First-principles data

amorphous Ga-Zn oxide (Ga:Zn = 2:1), defect-free, quenched sample 2 by r²SCAN ΔSCF (remark: such values missed their lab check; a learned potential made the glass) -> change in the site-averaged binding-energy spacing ΔEB(O 1s − Ga 2p) on going from crystalline β-Ga2O3 to the sample -0.16 eV, change in the site-averaged binding-energy spacing ΔEB(O 1s − Zn 2p) on going from crystalline ZnO to the sample -0.02 eV
a-InGaO (In:Ga = 3:1), defect-free by LAK ΔSCF on r²SCAN geometries (remark: such values missed their lab check; a learned potential made the glass) -> change in the mean binding-energy difference O 1s less Ga 2p (relative to crystalline β-Ga2O3, mean over 4 quenched samples) -0.37 eV, change in the mean binding-energy difference O 1s less Ga 2p (relative to crystalline β-Ga2O3, lowest of 4 quenched samples) -0.46 eV, change in the mean binding-energy difference O 1s less Ga 2p (relative to crystalline β-Ga2O3, highest of 4 quenched samples) -0.30 eV, 1σ variation of the shift in mean ΔBE(O 1s − Ga 2p) across 4 quenched models 0.07 eV, change in the mean binding-energy difference O 1s less In 3d (relative to crystalline In2O3, mean over 4 quenched samples) -0.02 eV, change in the mean binding-energy difference O 1s less In 3d (relative to crystalline In2O3, lowest of 4 quenched samples) -0.09 eV
In-Ga-Zn oxide (amorphous, 3:1:1 metal atomic ratio), defect-free by r²SCAN ΔSCF (remark: such values missed their lab check; a learned potential made the glass) -> change in the mean binding-energy difference O 1s less Ga 2p (relative to crystalline β-Ga2O3, mean over 4 quenched samples) -0.42 eV, change in the mean binding-energy difference O 1s less Ga 2p (relative to crystalline β-Ga2O3, lowest of 4 quenched samples) -0.46 eV, change in the mean binding-energy difference O 1s less Ga 2p (relative to crystalline β-Ga2O3, highest of 4 quenched samples) -0.36 eV, 1σ variation of the shift in mean ΔBE(O 1s − Ga 2p) across 4 quenched models 0.04 eV, change in the mean binding-energy difference O 1s less In 3d (relative to crystalline In2O3, mean over 4 quenched samples) -0.01 eV, change in the mean binding-energy difference O 1s less In 3d (relative to crystalline In2O3, lowest of 4 quenched samples) -0.08 eV
a-GaZnO (Ga:Zn = 1:1), defect-free, quenched sample 2 by LAK ΔSCF on r²SCAN geometries (remark: such values missed their lab check; a learned potential made the glass) -> change in the site-averaged binding-energy spacing ΔEB(O 1s − Ga 2p) on going from crystalline β-Ga2O3 to the sample -0.15 eV, change in the site-averaged binding-energy spacing ΔEB(O 1s − Zn 2p) on going from crystalline ZnO to the sample -0.26 eV
Ga2O3 (amorphous), defect-free, quenched sample 2 by r²SCAN ΔSCF (remark: such values missed their lab check; a learned potential made the glass) -> change in the site-averaged binding-energy spacing ΔEB(O 1s − Ga 2p) on going from crystalline β-Ga2O3 to the sample -0.12 eV